At the r2SCAN level, Zr6Mn2FeRh3 [Cmmm, no. 65] shows a mean distance from Fe to its 8 nearest neighbours of 2.761 Å.